[HSE06 (relaxed in HSE06)] low-density a-InGaZnO4 (4.75 g/cm³) with interstitial O, site hosting a peroxide anion at net defect charge 0, cation–O distances 1.92 Å (Zn) and 2.20 Å (In) for one atom, 2.14 and 2.31 Å (both In) for the other (remark: a learned potential made the glass; not checked against measurements, and a related check on crystals missed; one site in one model; includes a lasting rearrangement of the glass): double acceptor level (-/2-) below E_c = 1.39 eV, transition level (0/2-) above E_v = 1.96 eV, double acceptor level (-/2-) above E_v = 1.42 eV
[DD-PBE0] chlorine-on-oxygen substitutional defect in amorphous indium-gallium-zinc oxide (In:Ga:Zn molar ratio of 3:1:1), mean of the values at the individual sites (remark: a learned potential made the glass; not checked against measurements; some sites trap no further electrons; some of its traps are shallow in r2SCAN, and may ionise in a larger cell): transition level (+/-) below E_c = -0.80 eV
[HSE06 hybrid DFT] F dopant at the O site of amorphous Ga-Zn-O with cation ratio Ga:Zn = 5:1, 3-fold O site, pre-defect bonds to Ga of 1.84/1.88/1.90 Å (remark: a learned potential made the glass; not checked against measurements; one site in one model; includes a lasting rearrangement of the glass): transition level (+/-) below E_c = -0.03 eV
[HSE06 hybrid DFT] N dopant at the O site of amorphous Ga-Zn-O with cation ratio Ga:Zn = 1:2, mean of the values at the individual sites (remark: a learned potential made the glass; not checked against measurements, and a related check on crystals missed; the RPA puts such levels lower in energy): transition level (+/-) below E_c = 1.26 eV
[HSE06 hybrid DFT] N dopant at the O site of amorphous In-Ga-O with cation ratio In:Ga = 1:5, 3-fold O site, pre-defect bonds to Ga of 1.84/1.91/1.95 Å (remark: a learned potential made the glass; not checked against measurements, and a related check on crystals missed; the RPA puts such levels lower in energy; one site in one model): transition level (+/-) below E_c = 1.33 eV
[DD-RSH-CAM] ζ-Nb2O5, interstitial sodium (remark: a lower state may be missing; this method missed its lab check): donor level (+/0) below E_c = 0.40 eV
[HSE06 (relaxed in HSE06)] an interstitial O2 molecule in amorphous In-Ga oxide (In:Ga = 3:1), at a site beside a void where it rests at charge 0 as a triplet O2 molecule, with O bonded to no metal, and O bonded to no metal (remark: a learned potential made the glass; not checked against measurements, and a related check on crystals missed; one site in one model): acceptor level (0/-) below E_c = 0.45 eV, double acceptor level (-/2-) below E_c = 0.22 eV
[HSE06 hybrid DFT] hexagonal La2O3, titanium atom occupying a lanthanum lattice site (remark: less sure for a partly filled d or f shell; r2SCAN misplaces the host's 4f levels; a charge may not be stable; the host's gap may be too narrow; this method missed its lab check): transition level (2-/4-) below E_c = 0.08 eV
[HISS] hydrogen interstitial (H_i) in a-In-Sn-Zn-O with In:Sn:Zn = 1:1:1, sample-averaged (remark: a learned potential made the glass; not checked against measurements): position of the (+1/-1) defect level below the bottom of the conduction band (energetically most favourable site for each charge, hydride centres only at -1) = -0.90 eV
[r2SCAN meta-GGA] hydrogen interstitial (H_i) in a-In-Sn-Zn-O with In:Sn:Zn = 3:1:2, independent structural model 5 with 145 atoms (remark: a learned potential made the glass; not checked against measurements; the RPA puts such levels lower in energy): position of the (+1/-1) defect level below the bottom of the conduction band (energetically most favourable site for each charge, hydride centres only at -1) = -1.45 eV
[r2SCAN meta-GGA] interstitial hydrogen in amorphous indium tungsten oxide (In:W = 5:1), independent structural model 5 with 165 atoms (remark: a learned potential made the glass; not checked against measurements; the RPA puts such levels lower in energy): position of the (+1/-1) defect level below the bottom of the conduction band (energetically most favourable site for each charge, hydride centres only at -1) = -0.70 eV, trap depth below E_C of the (+1/-1) level, with the energetically preferred site taken for each charge = -0.49 eV
[HISS] F dopant at the O site of amorphous In-Zn-O with cation ratio In:Zn = 1:2, site: O, original bond lengths: O–Zn 1.96 and 2.03 Å, O–In 2.06 and 2.46 Å (remark: a learned potential made the glass; not checked against measurements; one site in one model; one of its charges may have a lower form): transition level (+/-) below E_c = -0.66 eV
[HSE06 hybrid DFT] rhombohedral BaTiO3, carbon atom occupying a barium lattice site (remark: not converged with the cell's size; the host's gap is unsure): double donor level (2+/+) below E_c = 0.74 eV, donor level (+/0) below E_c = 0.30 eV
[DD-PBE0] Cl dopant at the O site of amorphous Ga-Zn-O with cation ratio Ga:Zn = 1:1, at an O position whose bonds measured 1.83 and 1.88 Å to Ga and 1.99 Å to Zn before the defect was introduced (remark: a learned potential made the glass; not checked against measurements; one site in one model; one of its charges may have a lower form; includes a lasting rearrangement of the glass): transition level (+/-) below E_c = 0.38 eV
[HSE06 hybrid DFT] O vacancy in amorphous In-Ga-Sn-Zn oxide (In:Ga:Sn:Zn = 2:1:1:2), mean of the values at the individual sites (remark: a learned potential made the glass; not checked against measurements; the RPA puts such levels lower in energy; some of its traps are shallow in r2SCAN, and may ionise in a larger cell): transition level (2+/0) below E_c = -0.37 eV, depth of the ε(+2/0) transition level below the CBM, after any downhill hop at each charge = -0.56 eV, +2/0 charge transition level below the conduction-band edge, without any site change between charge states = -0.20 eV
[HSE06 hybrid DFT] hydrogen interstitial (H_i) in a-In-Ga-Sn-O with In:Ga:Sn = 4:1:1, independent structural model 2 with 155 atoms (remark: a learned potential made the glass; not checked against measurements; the RPA puts such levels lower in energy): position of the (+1/-1) defect level below the bottom of the conduction band (energetically most favourable site for each charge, hydride centres only at -1) = -1.13 eV, trap depth below E_C of the (+1/-1) level, with the energetically preferred site taken for each charge = -0.52 eV
[DD-PBE0] interstitial hydrogen in amorphous indium magnesium oxide (In:Mg = 5:1), independent structural model 1 with 145 atoms (remark: a learned potential made the glass; not checked against measurements): position of the (+1/-1) defect level below the bottom of the conduction band (energetically most favourable site for each charge, hydride centres only at -1) = -0.89 eV, trap depth below E_C of the (+1/-1) level, with the energetically preferred site taken for each charge = -0.66 eV
[DD-RSH-CAM] alpha-Si3N4 (P31c, No. 159), gadolinium atom occupying a silicon lattice site, substitutional on Wyckoff letter c (multiplicity 6), nitrogen coordination number 4, mean neighbour distance 1.74 Å (remark: a charge may not be stable; the carriers may be the host's own; this method missed its lab check; 4f levels left out): transition level (+/-) below E_c = 4.77 eV
[HSE06 hybrid DFT] α-GeSe (Pnma), interstitial N (remark: a charge may not be stable; a lower state may be missing; this method missed its lab check): transition level (-/3-) below E_c = 0.12 eV
[HISS] fluorine-on-oxygen substitutional defect in amorphous indium-gallium-zinc oxide (In:Ga:Zn molar ratio of 1:3:6), O site originally coordinated by two Zn (1.92, 1.97 Å), one Ga (2.03 Å) and one In (2.23 Å) (remark: a learned potential made the glass; not checked against measurements; one site in one model; one of its charges may have a lower form; the ion has left its site, so it's more like an interstitial near a neutral vacancy; a lower form of another sort isn't counted): transition level (+/-) below E_c = -0.13 eV
[HSE06 hybrid DFT] fluorine-on-oxygen substitutional defect in amorphous indium-gallium-zinc oxide (In:Ga:Zn molar ratio of 1:3:2), on the oxygen site formerly bound to gallium at 1.85 Å, indium at 2.06 and 2.12 Å and zinc at 2.47 Å (remark: a learned potential made the glass; not checked against measurements; one site in one model; one of its charges may have a lower form; the ion has left its site, so it's more like an interstitial near a neutral vacancy; it settled at another place or with other bonds): transition level (+/-) below E_c = -0.75 eV
[HSE06 hybrid DFT] trigonal Te (P3121, No. 152), substitutional germanium (remark: an unsure finite-size correction; spin-orbit coupling matters here, and is left out; may be too deep; this method missed its lab check): double acceptor level (-/2-) below E_c = 0.58 eV
[HISS] interstitial oxygen in amorphous indium zinc oxide (In:Zn = 2:1), at a site where it rests at charge 0 as a peroxide ion, with O bonded to In at 2.16 Å, In at 2.36 Å, In at 2.43 Å, In at 2.57 Å, and O bonded to In at 2.20 Å, In at 2.31 Å (remark: a learned potential made the glass; not checked against measurements, and a related check on crystals missed; a single hole may be bound too weakly; one site in one model; a lower form of another sort isn't counted): double acceptor level (-/2-) below E_c = 1.50 eV, double acceptor level (-/2-) above E_v = 1.27 eV
[r2SCAN with HSE06 band edges] sinoite (Si2ON2), interstitial aluminum (remark: a lower state may be missing; an unsure finite-size correction; the host's gap may be too narrow): triple acceptor level (2-/3-) below E_c = 1.01 eV